First-principles data

Within r2SCAN molecular dynamics, one impact of a neutral 50 eV Ar atom on β-Si₃N₄(0001) with OH and NH coverages of 6.0 and 6.0 nm⁻² (incident along the normal, aimed at a point 0.1 Å from the highest Si atom, on a line that passes 0.96 Å from O 1.2 Å above the top and 1.84 Å from H 1.1 Å above the top, slab at 0 K, depths below the host's highest atom, negative above it) (remark: one trajectory, not a mean) is found to have an E_kin of the projectile at 39.1 fs of 3.04 eV, an E_kin of the projectile at 73.5 fs of 2.96 eV, an E_kin of the projectile at 89.3 fs of 3.35 eV, an E_kin of the projectile at 104.4 fs of 3.51 eV and an E_kin of the projectile at 134.1 fs of 3.60 eV.

One impact of a neutral 25 eV Ne atom on bare Mo(110) (incident along the normal, on a line that passes 0.87 Å from Mo at the top and 0.84 Å from Mo 2.1 Å below the top, slab at 0 K, depths below the host's highest atom, negative above it) was studied in r2SCAN molecular dynamics (remark: one trajectory, not a mean), where its E_kin of the projectile at 0.8 fs equals 25.03 eV, its E_kin of the projectile at 5 fs equals 24.97 eV, its E_kin of the projectile at 9.3 fs equals 24.61 eV, its E_kin of the projectile at 13.5 fs equals 22.41 eV, its E_kin of the projectile at 19.6 fs equals 7.20 eV and its E_kin of the projectile at 27 fs equals 11.01 eV.

Within r2SCAN molecular dynamics, one impact of a neutral 50 eV Ar atom on clean Si(100)-p(2×2) (buckled dimers) + 10.2 Cl/nm² (incident along the normal, aimed at a point 0.1 Å from the middle of the widest gap between the top atoms, on a line that passes 0.29 Å from Cl 1.1 Å below the top and 0.60 Å from Si 3.0 Å below the top, slab at 0 K, depths below the host's highest atom, negative above it) (remark: one trajectory, not a mean) is found to have an E_kin of the projectile at 0.8 fs of 50.01 eV, an E_kin of the projectile at 5 fs of 49.93 eV, an E_kin of the projectile at 9.2 fs of 48.82 eV, an E_kin of the projectile at 13.5 fs of 41.54 eV, an E_kin of the projectile at 18.8 fs of 14.15 eV and an E_kin of the projectile at 20.1 fs of 8.46 eV.

Within r2SCAN molecular dynamics, one impact of a neutral 5 eV Cl atom on reconstructed a-SiO₂ surface with F (incident along the normal, on a line that passes 0.56 Å from F 1.4 Å below the top and 0.92 Å from Si 2.3 Å below the top, slab at 0 K, depths below the host's highest atom, negative above it) (remark: the total energy wasn't well conserved; one trajectory, not a mean; a learned potential made the glass) is found to have an E_kin of the projectile at 1.3 fs of 5.05 eV, an E_kin of the projectile at 13.3 fs of 5.04 eV, an E_kin of the projectile at 25.5 fs of 4.29 eV, an E_kin of the projectile at 36.1 fs of 1.76 eV, an E_kin of the projectile at 44.8 fs of 0.63 eV and an E_kin of the projectile at 82.2 fs of 0.58 eV.

One impact of a neutral 50 eV Ar atom on uncovered MgO(100) substrate (incident along the normal, aimed at a point 0.1 Å from the middle of the widest gap between the top atoms, on a line that passes 1.40 Å from O at the top and 1.45 Å from Mg at the top, slab at 0 K, depths below the host's highest atom, negative above it) was studied in r2SCAN molecular dynamics (remark: the total energy wasn't well conserved; one trajectory, not a mean), where its E_kin of the projectile at 22.9 fs equals 22.79 eV, its E_kin of the projectile at 30 fs equals 12.30 eV, its E_kin of the projectile at 109.2 fs equals 0.50 eV, its E_kin of the projectile at 213.6 fs equals 2.43 eV, its E_kin of the projectile at 360.5 fs equals 0.05 eV and its E_kin of the projectile at 486.5 fs equals 0.14 eV.

Within r2SCAN molecular dynamics, one impact of a neutral 5 eV H atom on bare TiN(100) (incident along the normal, aimed at a point 0.1 Å from the highest Ti atom, on a line that passes 0.10 Å from Ti 0.2 Å below the top and 0.10 Å from N 2.2 Å below the top, slab at 0 K, depths below the host's highest atom, negative above it) (remark: one trajectory, not a mean; leaves out the loss to the electrons, which may be larger) is found to have an E_kin of the projectile at 11 fs of 5.82 eV.

Within r2SCAN molecular dynamics, one impact of a neutral 15 eV Ar atom on initially clean W(110) carrying 14.2 F per square nanometre (incident along the normal, on a line that passes 1.68 Å from F 1.6 Å above the top and 1.37 Å from F 1.3 Å above the top, slab at 0 K, depths below the host's highest atom, negative above it) (remark: one trajectory, not a mean) is found to have an E_kin of the projectile at 1.3 fs of 15.01 eV, an E_kin of the projectile at 8.9 fs of 14.86 eV, an E_kin of the projectile at 16.6 fs of 13.76 eV, an E_kin of the projectile at 26.2 fs of 8.69 eV, an E_kin of the projectile at 40.2 fs of 2.69 eV and an E_kin of the projectile at 57.2 fs of 0.23 eV.

One impact of a neutral 35 eV Ar atom on initially clean Cu(111) carrying 9.1 Cl per square nanometre (incident along the normal, on a line that passes 0.84 Å from Cl 1.6 Å above the top and 0.17 Å from Cu 0.4 Å below the top, slab at 0 K, depths below the host's highest atom, negative above it) was studied in r2SCAN molecular dynamics (remark: one trajectory, not a mean), where its E_kin of the projectile at 38.1 fs equals 11.63 eV, its E_kin of the projectile at 56.4 fs equals 7.70 eV, its E_kin of the projectile at 94.1 fs equals 4.13 eV, its E_kin of the projectile at 138 fs equals 4.37 eV and its E_kin of the projectile at 166.2 fs equals 4.42 eV.

Within r2SCAN molecular dynamics, one impact of a neutral 35 eV Ar atom on uncovered Ru(0001) substrate (incident along the normal, aimed at a point 0.1 Å from the highest Ru atom, on a line that passes 0.10 Å from Ru at the top and 1.48 Å from Ru 2.0 Å below the top, slab at 0 K, depths below the host's highest atom, negative above it) (remark: one trajectory, not a mean) is found to have an E_kin of the projectile at 34.6 fs of 8.05 eV, an E_kin of the projectile at 44.6 fs of 9.23 eV, an E_kin of the projectile at 54.3 fs of 9.47 eV and an E_kin of the projectile at 63.9 fs of 9.49 eV.

Within r2SCAN molecular dynamics, one impact of a neutral 50 eV Ne atom on bare monoclinic HfO2(-111) (incident along the normal, on a line that passes 0.80 Å from O 1.2 Å below the top and 1.59 Å from Hf 1.2 Å below the top, slab at 0 K, depths below the host's highest atom, negative above it) (remark: one trajectory, not a mean) is found to have an E_kin of the projectile at 16.7 fs of 18.74 eV, an E_kin of the projectile at 22.2 fs of 20.05 eV, an E_kin of the projectile at 93.9 fs of 0.46 eV, an E_kin of the projectile at 212.1 fs of 1.09 eV, an E_kin of the projectile at 327.9 fs of 0.68 eV and an E_kin of the projectile at 513.9 fs of 0.24 eV.

Within r2SCAN molecular dynamics, one impact of a neutral 50 eV Ar atom on bare α-Al2O3(0001) (incident along the normal, aimed at a point 0.1 Å from the highest Al atom, on a line that passes 0.10 Å from Al at the top and 1.61 Å from O 0.1 Å below the top, slab at 0 K, depths below the host's highest atom, negative above it) (remark: one trajectory, not a mean) is found to have an E_kin of the projectile at 52.3 fs of 0.97 eV, an E_kin of the projectile at 75.3 fs of 2.21 eV, an E_kin of the projectile at 94.5 fs of 2.46 eV, an E_kin of the projectile at 112.3 fs of 2.51 eV and an E_kin of the projectile at 129.6 fs of 2.48 eV.

One impact of a neutral 25 eV Kr atom on two-dimensional MoS₂ monolayer (incident along the normal, on a line that passes 1.44 Å from S at the top and 1.89 Å from S at the top, slab at 0 K, depths below the host's highest atom, negative above it) was studied in r2SCAN molecular dynamics (remark: one trajectory, not a mean), where its E_kin of the projectile at 95 fs equals 0.08 eV, its E_kin of the projectile at 167.2 fs equals 3.92 eV, its E_kin of the projectile at 186 fs equals 6.81 eV, its E_kin of the projectile at 201.9 fs equals 7.92 eV and its E_kin of the projectile at 231.7 fs equals 8.40 eV.